CuInTe3Ti [P21/m] was studied in r²SCAN+rVV10, where its average Bader volume per Cu atom equals 14.5 Å3, its average Bader volume per In atom equals 26.8 Å3, its average Bader volume per Ti atom equals 11.2 Å3 and its average Bader volume per Te atom equals 34.8 Å3.
Within r²SCAN+rVV10, I8RaSr3 [R-3m] is found to have an average Bader volume per Ra atom of 34.0 Å3, an average Bader volume per Sr atom of 20.9 Å3 and an average Bader volume per I atom of 57.3 Å3.
YbCd [Pm-3m] was studied in DFT (r2SCAN), where its average Bader volume per Yb atom equals 19.3 Å3 and its average Bader volume per Cd atom equals 33.2 Å3.
Within r²SCAN+U, MnO11P4 [P21/c] is found to have an average Bader volume per Mn atom of 10.1 Å3, an average Bader volume per P atom of 3.0 Å3 and an average Bader volume per O atom of 16.9 Å3.
Within DFT (r2SCAN), NbTi4Zn3 [Pmmm] is found to have an average Bader volume per Ti atom of 12.3 Å3, an average Bader volume per Nb atom of 21.6 Å3 and an average Bader volume per Zn atom of 18.9 Å3.
ClMn3Na2O14P4Rb [C2/c] was studied in r²SCAN+U, where its average Bader volume per Rb atom equals 26.6 Å3, its average Bader volume per Na atom equals 8.6 Å3, its average Bader volume per Mn atom equals 10.8 Å3, its average Bader volume per P atom equals 2.8 Å3, its average Bader volume per O atom equals 15.7 Å3 and its average Bader volume per Cl atom equals 27.7 Å3.
SrTl3 [Pm-3m] was studied in DFT (r2SCAN), where its average Bader volume per Sr atom equals 20.3 Å3 and its average Bader volume per Tl atom equals 33.6 Å3.
AlLaY [P-6m2] was studied in DFT (r2SCAN), where its average Bader volume per La atom equals 28.0 Å3, its average Bader volume per Y atom equals 20.3 Å3 and its average Bader volume per Al atom equals 37.9 Å3.